Q: What does r2SCAN+rVV10 give for Mn substituting for Sn in ScSnO2 (space group R-3m) (1 in 7)?
A: The DOS within ~0.4 eV of EF is 0.095 states/eV per atom, the spin polarisation near the Fermi level is 2.97 %, the net magnetic moment of the simulation cell (spin only) is 3.758 μB and the largest on-site spin moment is 3.792 μB.